Simulation summary

At the PBE+rVV10L level, NiPtAl14 (space group Cmmm) (remark: doubtful: it includes the strain energy of another functional's geometry) shows an excess enthalpy over a mechanical mixture of C2/m NiAl₇ and C2/m PtAl₇ of 1.464 meV atom⁻¹.